Computed values

According to DFT (r2SCAN), C at a vacancy of Cu near Cu on Al's site in trigonal Cu2Al3 in P-3m1, no. 164 (replacing one 1a Al atom) (remark: not checked against measurements; may depend on the cell's size) has a formation energy relative to that of interstitial C next to a vacancy of Al, vacancy on the 1a Al site of -1.76 eV.